Crystal  Space group  Theory  Result
CdMnS2  P3m1  DFT (r2SCAN)  formation energy -0.95 eV/atom
NaCuFe₂Se₃S  P1  DFT (r2SCAN)  volume 24.0 Å³/atom